Calculated properties

* TiPd2Zn3(110) (space group P4mm, #99), 9.0 Å film: DFT-LDA (remark: doubtful) work function Φ 4.43 eV
* Cd2MnHgTe4 (space group Pmm2, #25): Hartree-Fock maximum atom-resolved spin moment 4.847 μB
* SrNi2Ge (space group P63/mmc), neutral Ge-on-Ni antisite, 32-atom cell, from the pure elements: HSE06 hybrid DFT (remark: doubtful: it includes the strain energy of another functional's geometry) E_f 0.18 eV
* chalcopyrite zinc germanium dinitride(110), 4.8 Å film: DFT (PBEsol) electron affinity (EA) 4.48 eV